Calculations on the etch step (*Si)SiI3 → *SiI + SiI2(g) (SiI2 leaving; once the site has reacted with 2 HI) on (2×1)-reconstructed Si(100) surface with each dimer atom capped by a single H (computational cell spanning 1.18 nm² in the surface plane) with HSE06-D3(BJ)//r²SCAN+rVV10 (remark: its k-points omit Γ, so the gap may be too wide) yield a calculated gap between the highest occupied and lowest unoccupied levels of the thin slab before reaction, including surface states of 2.22 eV, a position of the slab's highest filled level prior to reaction, with the vacuum level set to zero of -5.77 eV and a LUMO level of the slab before the etch step (E<sub>vac</sub> = 0) of -3.55 eV.